Relaxed structures from a DFT study of these cases:
- solid Pt(cod)(C4F9)2 (C4F9 has SMILES F[C-](F)C(F)(F)C(F)(F)C(F)(F)F); molecular crystal
- gaseous Pt(cod)(C4F9)2 (C4F9 has SMILES F[C-](F)C(F)(F)C(F)(F)C(F)(F)F)

They can include metastable forms, forms that only their symmetry keeps from distorting, and reference structures, such as a clean host or a free molecule. Many lattices were held, and may come from another functional.

The crystal (PtC16H12F18), relaxed in rev-vdW-DF2 with the lattice free:
{"group": "P-1", "cell": {"a": 11.558, "b": 12.855, "c": 14.784, "alpha": 90.24, "beta": 104.22, "gamma": 107.95}, "sites": [["C", "2i", 0.0436, 0.636, 0.8406], ["C", "2i", 0.0437, 0.0768, 0.3754], ["C", "2i", 0.0616, 0.6588, 0.3801], ["C", "2i", 0.0807, 0.1961, 0.9087], ["C", "2i", 0.1267, 0.627, 0.9394], ["C", "2i", 0.1452, 0.1923, 0.4076], ["C", "2i", 0.1551, 0.7037, 0.4782], ["C", "2i", 0.1769, 0.1315, 0.9345], ["C", "2i", 0.2485, 0.727, 0.9773], ["C", "2i", 0.2632, 0.6517, 0.5082], ["C", "2i", 0.2722, 0.2085, 0.3813], ["C", "2i", 0.2916, 0.9771, 0.1886], ["C", "2i", 0.2924, 0.1702, 0.8912], ["C", "2i", 0.2985, 0.8629, 0.2002], ["C", "2i", 0.3253, 0.4057, 0.7006], ["C", "2i", 0.3357, 0.5236, 0.72], ["C", "2i", 0.346, 0.7114, 0.067], ["C", "2i", 0.3489, 0.4043, 0.1525], ["C", "2i", 0.3571, 0.4385, 0.2518], ["C", "2i", 0.3737, 0.712, 0.5952], ["C", "2i", 0.3796, 0.8301, 0.2713], ["C", "2i", 0.3838, 0.3161, 0.4266], ["C", "2i", 0.3909, 0.0062, 0.7471], ["C", "2i", 0.3962, 0.0463, 0.6524], ["C", "2i", 0.4031, 0.1238, 0.9318], ["C", "2i", 0.4199, 0.0679, 0.2213], ["C", "2i", 0.4247, 0.5989, 0.7903], ["C", "2i", 0.4465, 0.528, 0.3083], ["C", "2i", 0.4527, 0.3843, 0.7224], ["C", "2i", 0.4689, 0.9013, 0.3577], ["C", "2i", 0.4738, 0.9607, 0.8042], ["C", "2i", 0.4779, 0.4255, 0.1311], ["F", "2i", 0.0092, 0.5485, 0.3747], ["F", "2i", 0.0098, 0.728, 0.84], ["F", "2i", 0.0168, 0.8509, 0.0537], ["F", "2i", 0.0247, 0.0502, 0.283], ["F", "2i", 0.0315, 0.2951, 0.6324], ["F", "2i", 0.0352, 0.1921, 0.8147], ["F", "2i", 0.0518, 0.6155, 0.9997], ["F", "2i", 0.0628, 0.4522, 0.1797], ["F", "2i", 0.0668, 0.9208, 0.61], ["F", "2i", 0.0779, 0.9977, 0.4242], ["F", "2i", 0.0846, 0.6846, 0.5417], ["F", "2i", 0.0925, 0.2679, 0.3671], ["F", "2i", 0.1036, 0.6366, 0.7728], ["F", "2i", 0.1116, 0.0238, 0.9057], ["F", "2i", 0.1186, 0.6849, 0.3098], ["F", "2i", 0.1327, 0.3023, 0.9434], ["F", "2i", 0.1586, 0.5336, 0.9332], ["F", "2i", 0.1676, 0.2072, 0.5029], ["F", "2i", 0.2048, 0.8148, 0.4752], ["F", "2i", 0.2074, 0.5452, 0.5244], ["F", "2i", 0.2095, 0.8137, 0.9949], ["F", "2i", 0.2174, 0.1422, 0.0304], ["F", "2i", 0.2453, 0.206, 0.2851], ["F", "2i", 0.2458, 0.1427, 0.7963], ["F", "2i", 0.2732, 0.6435, 0.1211], ["F", "2i", 0.3061, 0.7518, 0.9056], ["F", "2i", 0.3088, 0.1184, 0.4063], ["F", "2i", 0.3118, 0.6484, 0.4326], ["F", "2i", 0.3151, 0.7416, 0.6596], ["F", "2i", 0.327, 0.394, 0.4437], ["F", "2i", 0.3382, 0.2829, 0.9044], ["F", "2i", 0.3449, 0.0125, 0.9413], ["F", "2i", 0.4047, 0.6438, 0.0356], ["F", "2i", 0.4346, 0.8123, 0.565], ["F", "2i", 0.4348, 0.2911, 0.5163], ["F", "2i", 0.4516, 0.1712, 0.0241], ["H", "2i", 0.2178, 0.798, 0.1574], ["H", "2i", 0.225, 0.991, 0.2261], ["H", "2i", 0.2502, 0.9816, 0.1139], ["H", "2i", 0.2526, 0.5456, 0.6851], ["H", "2i", 0.2635, 0.353, 0.7402], ["H", "2i", 0.2724, 0.3997, 0.2753], ["H", "2i", 0.2767, 0.3815, 0.626], ["H", "2i", 0.2922, 0.4462, 0.1041], ["H", "2i", 0.2957, 0.3159, 0.1391], ["H", "2i", 0.3013, 0.9944, 0.7645], ["H", "2i", 0.3436, 0.9776, 0.5977], ["H", "2i", 0.3449, 0.1067, 0.6396], ["H", "2i", 0.3593, 0.7413, 0.2746], ["H", "2i", 0.4072, 0.6765, 0.8006], ["H", "2i", 0.4119, 0.1425, 0.1875], ["H", "2i", 0.4289, 0.5481, 0.3745], ["H", "2i", 0.4307, 0.9647, 0.3758], ["H", "2i", 0.4388, 0.3056, 0.6845], ["H", "2i", 0.4439, 0.0887, 0.2969], ["H", "2i", 0.4458, 0.9233, 0.8649], ["H", "2i", 0.465, 0.3723, 0.0687], ["H", "2i", 0.4728, 0.8495, 0.4166], ["H", "2i", 0.4853, 0.3749, 0.7973], ["H", "2i", 0.4858, 0.4896, 0.8864], ["Pt", "2i", 0.4646, 0.8573, 0.1448], ["Pt", "2i", 0.4912, 0.6233, 0.6554]]}

A free molecule (16 C, 18 F, 12 H and 1 Pt atoms), relaxed in rev-vdW-DF2:
47
pbc="F F F"
H -0.829 0.509 4.118
H 0.719 -0.316 4.238
H -3.369 0.063 1.108
H -3.372 -0.162 2.857
H 1.846 1.172 2.793
H 0.802 2.244 3.725
H -3.124 2.265 1.921
H -2.04 1.817 3.232
H 0.265 -1.676 2.367
H -1.879 -1.78 1.368
H 0.92 2.557 1.088
H -1.345 2.552 0.401
F 5.12 2.021 -1.161
F 4.665 1.385 -3.218
F 4.876 3.516 -2.753
F -1.798 -3.71 -4.128
F -3.549 -3.294 -2.863
F -2.667 -5.306 -2.906
F 2.731 3.59 -1.233
F 2.265 2.612 -3.176
F -0.25 -4.245 -1.987
F -2.006 -4.178 -0.624
F 2.818 0.097 -1.721
F 2.716 1.343 0.105
F -1.079 -1.507 -2.734
F -2.385 -1.611 -0.952
F 0.268 2.484 -1.227
F 0.379 0.674 -2.479
F 1.126 -1.894 -1.376
F 0.073 -2.759 0.356
C 4.425 2.328 -2.282
C -2.385 -3.982 -2.944
C 0.05 0.202 3.535
C -2.734 0.143 2.006
C 0.791 1.433 2.973
C -2.281 1.606 2.181
C 2.896 2.452 -1.976
C -1.444 -3.63 -1.746
C 2.28 1.238 -1.202
C -1.221 -2.097 -1.513
C 0.712 1.144 -1.228
C 0.001 -1.722 -0.599
C -0.364 -0.787 2.465
C -1.603 -0.836 1.843
C 0.229 1.95 1.676
C -1.106 1.979 1.3
Pt -0.145 0.117 0.371

A free molecule (16 C, 18 F, 12 H and 1 Pt atoms), relaxed in rev-vdW-DF2:
47
pbc="F F F"
H -3.08 -2.192 -2.196
H -1.718 -3.281 -2.427
H -2.763 1.715 -1.651
H -3.538 0.612 -2.786
H -1.204 -3.44 -0.131
H -2.966 -3.44 -0.135
H -4.372 0.633 -0.308
H -4.139 -0.947 -1.046
H -0.18 -1.495 -2.582
H -0.878 0.762 -2.756
H -1.688 -1.878 1.604
H -2.681 0.251 1.297
F 1.715 -2.752 4.871
F 3.129 -3.103 3.224
F 3.694 -1.811 4.908
F 1.512 5.122 -1.14
F 2.175 4.444 -3.124
F 3.655 5.007 -1.608
F 1.544 -0.125 4.31
F 3.2 -0.268 2.83
F 3.061 2.991 -0.018
F 3.381 2.267 -2.098
F 1.778 -1.788 1.185
F 0.217 -2.167 2.701
F 0.425 2.747 -0.195
F 0.484 2.472 -2.386
F -0.756 0.201 2.646
F 1.081 1.137 1.875
F 2.396 0.375 -0.314
F 1.503 0.124 -2.31
C 2.67 -2.182 4.103
C 2.454 4.41 -1.802
C -2.065 -2.416 -1.841
C -2.896 0.646 -1.885
C -2.082 -2.811 -0.35
C -3.604 -0.049 -0.705
C 2.125 -0.918 3.359
C 2.526 2.941 -1.271
C 1.095 -1.213 2.223
C 1.156 2.192 -1.212
C 0.273 0.026 1.709
C 1.24 0.632 -1.03
C -1.149 -1.246 -2.14
C -1.536 0.085 -2.207
C -2.045 -1.642 0.599
C -2.665 -0.412 0.427
Pt -0.483 -0.21 -0.217
